| crystal | case | functional | remark | length of the shortest adsorbate-to-surface Cl-Y bond [Å] | length of the shortest adsorbate-to-surface Si-O bond [Å] | largest Si-Cl bond length change upon adsorption [Å] | largest Si-H bond length change upon adsorption [Å] |
|---|---|---|---|---|---|---|---|
| SiHCl3 on fluorinated bixbyite Y2O3(111) (3.1 bridging F/nm²) | associative (non-dissociative) adsorption at 0.52 nm⁻² | r²SCAN+rVV10 | at best metastable, as a reacted form is lower in r2SCAN+rVV10 | 2.81 | 1.64 | 0.336 | -0.003 |